Formula, Symmetry, System, Functional, Remark, Result, experiment
Pm₆CuS₅, C2/m, -, r²SCAN, -, density 6.45 g/cm³; energy above competing phases -10 meV/atom; states at Fermi level 0.38 per eV per atom, -
Cu₅As₂, Ibam, -, r²SCAN, -, net magnetic moment 0.00 μB per atom, -
CaPtCuZn₄, Cmmm, -, r²SCAN, -, volume 16.4 Å³ per atom, -
Y3AlO6, R-3, -, "the study of doping limits (r2SCAN, against HSE06's band edges)", -, p-type doping limit above the valence-band top 0.83 eV; n-type doping limit below the conduction-band bottom 0.59 eV, -
kesterite-type copper zinc silicon sulfide, -, "neutral Cu vacancy, Cu-rich conditions", r²SCAN, -, formation energy 0.64 eV, -
cubic Laves phase CaPt₂, -, -, r²SCAN, -, shear modulus 64 GPa; Young's modulus 169 GPa, -
CaPt₄Si₂ (211), P4₂/mnm, -, r²SCAN, -, surface energy 1.30 J/m², -
Be₁₅MnS₁₆, I4̄3m, -, HSE06, -, calculated band gap 3.56 eV, -
Ba5Ca4Y4Mn4O21, I4/m, -, r2SCAN+U, -, net magnetic moment 0.00 μB per atom, -
CaB₂C₆, P6/mmm, -, r²SCAN, -, shear modulus 82 GPa; Young's modulus 206 GPa, -
Na₆Pb₃P₄S₁₆, R3m, -, r²SCAN, -, depth of the self-trapped hole's level 1.05 eV; hole self-trapping energy 0.25 eV, -
RbZnScSe₃, Cmcm, -, HSE06, -, calculated band gap 2.63 eV, -
Sm2GaGe, P21/m, -, r²SCAN, -, shear modulus 52 GPa; Young's modulus 126 GPa, -
Cu4SbP10, R3m, -, r²SCAN, -, net magnetic moment 0.00 μB per atom, -
Pt₂InSb, P6̄m2, -, r2SCAN+rVV10, with most of the surface rearranged, elongation of the equilibrium shape 1.3; flatness of the equilibrium shape 1; share of the equilibrium shape on its main form of face 33 %; mean surface energy of the equilibrium shape 1.32 J/m²; formation energy of a 5 nm particle -0.346 eV per atom; sphericity of the equilibrium shape 0.95, -
CaPb₇, P4/mmm, -, r²SCAN, -, density 10.11 g/cm³; energy above competing phases 30 meV/atom; cohesive energy 2.89 eV/atom; states at Fermi level 0.40 per eV per atom, -
RuSeS (100), P2₁3, -, r2SCAN+rVV10, -, semilocal electron affinity 4.71 eV; semilocal ionisation energy 5.49 eV, -
cubic SrZrO3, Pm-3m, -, r²SCAN, -, density 5.28 g/cm³; energy above competing phases 51 meV/atom; cohesive energy 6.74 eV/atom, "density 5.48 g/cm³ (cubic, theoretical density)"
Na6MgZr3Si2O8(PO4)4, P1, -, "G0W0@r2SCAN, before the exciton", -, "calculated band gap by G0W0, before the exciton 7.74 eV", -
Pb₁₁GaSn₄Te₁₆, Cm, -, HSEsol, -, density 7.84 g/cm³; energy above competing phases 34 meV/atom, -
CsTi₄S₈, R3̄m, -, r²SCAN, the magnetic order is undecided, largest atomic moment 0.13 μB; magnetisation 0.02 T; size of the spin polarisation at Fermi level 13 %, -
InAsSe, Pnma, -, vdW-DF3-opt2, -, density 5.58 g/cm³; energy above competing phases 38 meV/atom, -
Ta₃Fe₈Al, P3m1, -, r²SCAN, -, volume 13.2 Å³ per atom, -
Ce₃P₂Te, P3̄m1, -, r²SCAN, the magnetic order is undecided, net magnetic moment 0.00 μB per atom, -
BaTe₂F₁₀, C2/c, -, HSE06, -, calculated least direct gap 6.74 eV, -
NiAs-type manganese antimonide, -, -, r²SCAN, another defect is cheaper, energy of the cheapest swap of two unlike atoms 3.51 eV, -
Li₃FeAl₂O₆, C2/m, -, r²SCAN, -, volume 8.4 Å³ per atom, -
RbGaGeAs4, Pnma, -, r2SCAN+rVV10, -, formation energy -0.37 eV per atom, -
Li₂CuGe₂ (011̄5), R3̄m, -, r²SCAN, -, surface energy 0.37 J/m², -
ordered Zr₁.₇₅Ti₀.₂₅MoO₁₂P₂, P1, -, HSE06, -, calculated band gap 4.57 eV, -
half-Heusler LiMgP, F-43m, -, NEVPT2, -, energy of Co²⁺'s ⁴T1(F) band 0.696 eV; energy of Co²⁺'s ⁴T1(P) band 2.24 eV, -
Fe₇Pt₆, R3̄m, interstitial Si atom, r²SCAN, -, binding energy of one added Si atom -0.68 eV; volume that one added Si atom takes up 20.8 Å³; change of the cell's net moment with one Si atom added -0.57 μB, -